Calculated properties

formula	system	method	remark	point-defect segregation energy from bulk RuAl (negative if exothermic) [eV]
diffusion of the pair of substitutional Ti and a vacancy on Ru sites along the Σ3 (111)[1-10] symmetric tilt grain boundary in CsCl-type RuAl	-	r²SCAN	not checked against measurements; the defect's lowest form includes an antisite, and might come apart; not relaxed in its magnetic state	-1.08
diffusion of the Ru vacancy along the coincidence interface of RuAl(110) with O-terminated α-quartz SiO2(0001)	coincidence-site match of 10:6 surface cells, θ = 0°, SiO2 strain 1.1%, -1%	RPBE	the same calculation in r2SCAN missed its lab check; an idealized interface; not relaxed in its magnetic state; the interface was relaxed in a higher electronic state	-2.65
diffusion of the pair of substitutional S and a vacancy on Ru sites along the coincidence interface of RuAl(110) with Ta-terminated WC-type TaN(0001)	coincidence-site match of 6:10 surface cells, θ = 24.7°, TaN strain 1.6%, -0.5%	RPBE	the same calculation in r2SCAN missed its lab check; an idealized interface; the defect's lowest form includes an antisite, and might come apart	-1.01
diffusion of the interstitial N along the coincidence interface of RuAl(110) with Ti(0001)	10:18 surface unit cells, twist angle 5.3°, in-plane strain in Ti of -2.2% and -4.2%	GGA-PBEsol	the same calculation in r2SCAN missed its lab check; an idealized interface; the defect probably lies lower away from the interface	-2.47